Simulation summary

Ga on Mg's site next to interstitial H in MgO (Fm-3m) (charge +1, spin 1/2, about C4v symmetry, nucleus: Ga with 1 H at 1.70 Å and 5 O at 1.85 to 2.12 Å, part of the defect, 1.7 Å from the atom with the most spin) was studied in DD-PBE0 on HSE06 geometries (remark: this charge is never the stable one), where its nuclear quadrupole coupling constant (NQCC) of gallium-69 equals -52.7 MHz and its Voronoi spin population of the atom equals 0.206 electrons.
A substitutional lithium impurity at the zinc site complexed with a substitutional tungsten impurity at the indium site in monoclinic InGaZnO<sub>4</sub> (P2/m, #10) (Ga and Zn ordered in rows, charge 0, spin 1, on the In site with 6 O at a mean 2.19 Å, about C1 symmetry, nucleus: Ga with 5 O at 1.84 to 2.17 Å, 3.59 Å from the atom with the most spin) was studied in r2SCAN on HSE06 geometries (remark: sensitive to the k-mesh), where its nuclear quadrupole coupling constant (NQCC) of gallium-69 equals 18.5 MHz and its Voronoi spin population of the atom equals 0.002 electrons.
Vanadium (V, which isn't a vacancy) on Ga's site in β-Ga2O3 (C2/m) (charge +1, spin 1/2, on the Ga site with 6 O at a mean 2.00 Å, about Cs symmetry, nucleus: Ga with 6 O at 1.93 to 2.08 Å, 3.07 Å from the atom with the most spin, mean of 2 alike) was studied in r2SCAN on HSE06 geometries, where its nuclear quadrupole coupling constant (NQCC) of gallium-69 equals 14.7 MHz and its Voronoi spin population of the atom equals 0.008 electrons.
Within PBEsol on HSE06 geometries, a substitutional iron impurity at the gallium site complexed with a substitutional germanium impurity at the gallium site in alpha-GaN (charge +1, spin 5/2, about Cs symmetry, nucleus: Ga with 4 N at 1.94 to 1.95 Å, 3.19 Å from the atom with the most spin, mean of 2 alike) is found to have a nuclear quadrupole coupling constant (NQCC) of gallium-69 of -2.83 MHz and a Voronoi spin population of the atom of 0.015 electrons.
Within DD-PBE0 on HSE06 geometries, Ga on Al's site next to Li on Al's site in wurtzite AlN (P63mc) (charge -1, spin 1/2, about Cs symmetry, nucleus: Ga with 4 N at 1.92 to 1.97 Å, part of the defect, 1.93 Å from the atom with the most spin) is found to have a nuclear quadrupole coupling constant (NQCC) of gallium-69 of 17.7 MHz and a Voronoi spin population of the atom of -0.006 electrons.
Within PBEsol on HSE06 geometries, a substitutional gallium impurity at the zirconium site complexed with a substitutional tantalum impurity at the zirconium site in baddeleyite (ZrO<sub>2</sub>) (charge +1, spin 1/2, about C1 symmetry, nucleus: Ga with 6 O at 1.91 to 2.15 Å, part of the defect, 2.15 Å from the atom with the most spin) (remark: a lower, rearranged state exists) is found to have a nuclear quadrupole coupling constant (NQCC) of gallium-69 of 17.9 MHz and a Voronoi spin population of the atom of -0.007 electrons.
Within r2SCAN on HSE06 geometries, Ga on Ge's site next to Ga on Ge's site in rutile GeO2 (P42/mnm) (charge 0, spin 1, about Cs symmetry, nucleus: Ga with 6 O at 1.87 to 2.08 Å, part of the defect, 2.04 Å from the atom with the most spin) is found to have a nuclear quadrupole coupling constant (NQCC) of gallium-69 of 16.8 MHz and a Voronoi spin population of the atom of -0.011 electrons.
A substitutional gallium impurity at the silicon site complexed with a substitutional scandium impurity at the silicon site in 4H-SiC (4H polytype, charge -1, spin 1/2, on the hexagonal site of Si and the quasi-cubic site of Si, about Cs symmetry, nucleus: Ga with 4 C at 1.98 to 2.00 Å, part of the defect, 2.0 Å from the atom with the most spin) was studied in PBEsol on HSE06 geometries, where its nuclear quadrupole coupling constant (NQCC) of gallium-69 equals 12.7 MHz and its Voronoi spin population of the atom equals 0.009 electrons.
Within DD-PBE0 on HSE06 geometries, a substitutional gallium impurity at the silicon site complexed with a substitutional sulfur impurity at the oxygen site in low quartz (SiO<sub>2</sub>) (charge +2, spin 1/2, about C1 symmetry, nucleus: Ga with 4 O at 1.74 to 2.01 Å, part of the defect, 3.6 Å from the atom with the most spin) is found to have a nuclear quadrupole coupling constant (NQCC) of gallium-69 of 66.1 MHz and a Voronoi spin population of the atom of -0.001 electrons.
Within r2SCAN on HSE06 geometries, a substitutional gallium impurity at the aluminum site complexed with a substitutional magnesium impurity at the aluminum site in alpha-Al<sub>2</sub>O<sub>3</sub> (charge 0, spin 1/2, about C1 symmetry, nucleus: Ga with 5 O at 1.84 to 2.08 Å, part of the defect, 2.33 Å from the atom with the most spin) is found to have a nuclear quadrupole coupling constant (NQCC) of gallium-69 of 24.7 MHz and a Voronoi spin population of the atom of -0.001 electrons.
Ga on Hf's site next to Ga on Hf's site in HfZrO4 (Pc) (polar orthorhombic phase, Hf and Zr in alternate (001) planes, charge -1, spin 1/2, about C1 symmetry, nucleus: Ga with 4 O at 1.90 to 1.97 Å, part of the defect, 2.7 Å from the atom with the most spin) was studied in PBEsol on HSE06 geometries (remark: this charge is never the stable one), where its nuclear quadrupole coupling constant (NQCC) of gallium-69 equals 22.4 MHz and its Voronoi spin population of the atom equals -0.001 electrons.